First-principles data

With PBEsol + spin-orbit coupling, we obtain for cubic Ca4Ir7Sb6 in Im-3m a phonon energy at 50% accumulation of the 77 K electrical resistivity of 12 meV. Calculations on CsCl-type LuHg in Pm-3m with PBEsol + spin-orbit coupling yield a phonon energy at 50% accumulation of the 77 K electrical resistivity of 6.3 meV.